Compound; Symmetry; System; Method; Remark; Result
HgPbSTe; R3m, rhombohedral; neutral sulfur-site vacancy, supercell of 32 atoms; DFT-r2SCAN; -; "mean outward shift of the defect site's first shell of neighbours -0.250 Å; largest shift of a host atom 1.091 Å"
HfZrO4; P21; neutral Hf vacancy, 24-atom cell; DFT-PBEsol; -; "mean outward shift of the defect site's first shell of neighbours 0.224 Å; largest shift of a host atom 0.827 Å"
Cu2Ru5NbTa6; Pm, monoclinic; neutral copper-on-ruthenium antisite (site 5 of 5), supercell of 28 atoms; DFT-PBEsol; -; "mean outward shift of the defect site's first shell of neighbours 0.004 Å; largest shift of a host atom 0.057 Å"
Ga3AsN2; Cmc21, orthorhombic; neutral gallium-site vacancy (3-fold site), supercell of 36 atoms; DFT-r2SCAN; doubtful: a label or description may not fit the structure that was computed; mean outward shift of the defect site's first shell of neighbours 0.484 Å
SnZrTe4; P3m1, trigonal; neutral tellurium-site vacancy (site 1 of 4), supercell of 24 atoms; PBE+D3(BJ); -; "mean outward shift of the defect site's first shell of neighbours 0.308 Å; largest shift of a host atom 0.339 Å"
Zn2MgO3; P3m1, trigonal; neutral oxygen-site vacancy (site 5 of 6), supercell of 36 atoms; DFT-PBEsol; -; "mean outward shift of the defect site's first shell of neighbours -0.144 Å; largest shift of a host atom 0.205 Å"
ordered CdSe0.75S0.25; P-43m, cubic; neutral cadmium-site vacancy, supercell of 32 atoms; DFT-PBE; -; "mean outward shift of the defect site's first shell of neighbours -0.143 Å; largest shift of a host atom 0.187 Å"
TiBaTe2H2; Pmm2, orthorhombic; neutral tellurium-site vacancy (10-fold site), +0.75% biaxial strain in the (100) plane of the ordered structure, 24-atom supercell; DFT-PBE; -; "mean outward shift of the defect site's first shell of neighbours -0.148 Å; largest shift of a host atom 0.706 Å"
InGaPSb; P3m1; neutral Sb-on-In antisite (site 1 of 3), 36-atom cell; DFT-PBE; -; "mean outward shift of the defect site's first shell of neighbours 0.119 Å; largest shift of a host atom 0.158 Å"
WSSe; P3m1; neutral W vacancy (site 1 of 4), 36-atom cell; PBE+D3(BJ); -; "mean outward shift of the defect site's first shell of neighbours -0.013 Å; largest shift of a host atom 0.162 Å"
IrTi3Hf4Si8; Pm, monoclinic; neutral silicon-site vacancy (site 6 of 8), supercell of 32 atoms; DFT-r2SCAN; -; "mean outward shift of the defect site's first shell of neighbours 0.031 Å; largest shift of a host atom 0.286 Å"
ordered Cd0.25Hg0.75Te; Pmm2, orthorhombic; neutral cadmium-on-mercury antisite (site 1 of 4), supercell of 32 atoms; DFT-PBEsol; -; "mean outward shift of the defect site's first shell of neighbours -0.006 Å; largest shift of a host atom 0.011 Å"
TaTiSi4; F222, orthorhombic; neutral titanium-on-tantalum antisite, supercell of 36 atoms; DFT-r2SCAN; -; "mean outward shift of the defect site's first shell of neighbours -0.024 Å; largest shift of a host atom 0.048 Å"
SnZrSe4; C2/m, monoclinic; neutral zirconium-site vacancy, supercell of 36 atoms; PBE+D3(BJ); -; "mean outward shift of the defect site's first shell of neighbours -0.134 Å; largest shift of a host atom 0.498 Å"
SrPt2; Fd-3m; neutral Sr vacancy, 24-atom cell; DFT-r2SCAN; -; "mean outward shift of the defect site's first shell of neighbours -0.045 Å; largest shift of a host atom 0.341 Å"
ordered Sc0.5Al0.5N; Pmn21, orthorhombic; neutral scandium-site vacancy, supercell of 32 atoms; DFT-PBE; -; "mean outward shift of the defect site's first shell of neighbours 0.165 Å; largest shift of a host atom 0.266 Å"
ordered CaTe0.75Se0.25; Pm-3m, cubic; neutral tellurium-on-calcium antisite (next to 6 Te), supercell of 32 atoms; DFT-PBEsol; -; "mean outward shift of the defect site's first shell of neighbours 0.027 Å; largest shift of a host atom 0.176 Å"
GaP; R-3m; neutral Ga vacancy, 28-atom cell; DFT (LDA); -; "mean outward shift of the defect site's first shell of neighbours -0.039 Å; largest shift of a host atom 0.480 Å"
Al2GaN3; Cm, monoclinic; neutral nitrogen-site vacancy (site 1 of 6), supercell of 36 atoms; DFT-r2SCAN; -; "mean outward shift of the defect site's first shell of neighbours -0.070 Å; largest shift of a host atom 0.170 Å"
MoWS3Te; P3m1, trigonal; neutral tungsten-on-molybdenum antisite (site 2 of 2), supercell of 48 atoms; PBE+D3(BJ); -; "mean outward shift of the defect site's first shell of neighbours -0.001 Å; largest shift of a host atom 0.006 Å"
Si (elemental silicon); P-3m1, trigonal; neutral lattice vacancy, supercell of 36 atoms; DFT-PBE; -; "mean outward shift of the defect site's first shell of neighbours -0.124 Å; largest shift of a host atom 0.147 Å"
ordered Ge0.25Si0.75O2; C2/m, monoclinic; neutral silicon-site vacancy (site 2 of 2), supercell of 36 atoms; DFT-PBE; -; "mean outward shift of the defect site's first shell of neighbours 0.121 Å; largest shift of a host atom 0.156 Å"
SrHfO3; Pnma; neutral Sr vacancy, 40-atom cell; DFT-r2SCAN; -; "mean outward shift of the defect site's first shell of neighbours 0.192 Å; largest shift of a host atom 0.357 Å"
RuAl (ruthenium monoaluminide); R-3m, rhombohedral; neutral aluminum-site vacancy, -1.5% biaxial strain in the (111) plane, 32-atom supercell; DFT-PBEsol; -; "mean outward shift of the defect site's first shell of neighbours -0.081 Å; largest shift of a host atom 0.106 Å"
cubic ReO3; Pm-3m; neutral O vacancy, 32-atom cell; DFT-PBEsol; -; "mean outward shift of the defect site's first shell of neighbours 0.019 Å; largest shift of a host atom 0.074 Å"
Zn3S2Se; Cm, monoclinic; neutral sulfur-on-selenium antisite, +1.2% equibiaxial strain in (11-20) ∥ cubic {110}, supercell size: 24 atoms; DFT-PBE; -; "mean outward shift of the defect site's first shell of neighbours -0.077 Å; largest shift of a host atom 0.092 Å"
MgGeO3; R32; neutral Ge-on-Mg antisite, 40-atom cell; DFT-PBE; -; "mean outward shift of the defect site's first shell of neighbours 0.119 Å; largest shift of a host atom 0.184 Å"
MoTiSr2O6; I4/m, tetragonal; neutral oxygen-site vacancy (site 1 of 2), supercell of 30 atoms; DFT-PBEsol; -; "mean outward shift of the defect site's first shell of neighbours 0.008 Å; largest shift of a host atom 0.088 Å"
LaSi2NbO8; I-4m2, tetragonal; neutral silicon-site vacancy (site 2 of 2), supercell of 36 atoms; DFT-PBE; -; "mean outward shift of the defect site's first shell of neighbours -0.202 Å; largest shift of a host atom 0.543 Å"
zinc-blende gallium bismide; F-43m, cubic; neutral gallium-on-bismuth antisite, supercell of 32 atoms; DFT-PBE; -; "mean outward shift of the defect site's first shell of neighbours -0.269 Å; largest shift of a host atom 0.269 Å"
Hf2S2SeTe; Pm, monoclinic; neutral tellurium-site vacancy, supercell of 24 atoms; rev-vdW-DF2; -; "mean outward shift of the defect site's first shell of neighbours 0.298 Å; largest shift of a host atom 0.317 Å"
Al2Ba3Si2; Immm, orthorhombic; neutral silicon-site vacancy, supercell of 35 atoms; DFT-PBEsol; -; "mean outward shift of the defect site's first shell of neighbours 0.038 Å; largest shift of a host atom 0.090 Å"